Computed values

Q: What does SOGGA give for As2S2Se in R-3m, rhombohedral (remark: doubtful: it includes the strain energy of another functional's geometry)?
A: The formation energy per atom is -0.11 eV atom⁻¹.